DFT results

Formula & Space group & Case & Functional & Result \\
\hline
CsKOsO4 & I-4 & - & DFT (r2SCAN) & shear modulus (Hill average) 3.07 GPa; Young's modulus (Hill average) 8.67 GPa; elastic constant C11 27.98 GPa; elastic constant C12 12.81 GPa; elastic constant C13 12.21 GPa \\
Ru2P2SeS & P-1 & P-1 order with 57% unlike pairs & hybrid DFT (HSE06) & calculated band gap 1.1 eV \\